Computed values

h-BN [P63/mmc], Mg on B's site next to Mg on B's site, at the measured lattice, charge -1, spin 1/2, about C1 symmetry, nucleus: N with 1 B at 1.38 Å and 2 Mg at 1.92 to 2.00 Å, with the most spin; HSE06 hybrid DFT (remark: this charge is never the stable one); smallest-magnitude principal value of the ¹⁴N hyperfine tensor -6.52 MHz; ¹⁴N HFC principal value A_ii (second largest in magnitude) -9.61 MHz; largest-magnitude principal value of the ¹⁴N hyperfine tensor 108 MHz; part of the ¹⁴N hyperfine constant a_iso due to core-electron spin polarization -39.4 MHz
aluminium nitride, H_i-Zn_Al complex, charge +1, spin 1/2, about Cs symmetry, nucleus: N with 4 Al at 1.89 to 1.91 Å, 2.98 Å from the atom with the most spin, mean of 2 alike; HSE06 hybrid DFT; smallest-magnitude principal value of the ¹⁴N hyperfine tensor -1.02 MHz; ¹⁴N HFC principal value A_ii (second largest in magnitude) -1.03 MHz; largest-magnitude principal value of the ¹⁴N hyperfine tensor 7.07 MHz; part of the ¹⁴N hyperfine constant a_iso due to core-electron spin polarization -2.63 MHz
gallium mononitride, F_i-Al_Ga complex, charge 0, spin 1/2, about Cs symmetry, nucleus: N with 4 Ga at 1.93 to 1.97 Å, 2.69 Å from the atom with the most spin; HSE06 hybrid DFT (remark: this charge is never the stable one); smallest-magnitude principal value of the ¹⁴N hyperfine tensor 11.6 MHz; ¹⁴N HFC principal value A_ii (second largest in magnitude) 11.8 MHz; largest-magnitude principal value of the ¹⁴N hyperfine tensor 24.6 MHz; part of the ¹⁴N hyperfine constant a_iso due to core-electron spin polarization -4.09 MHz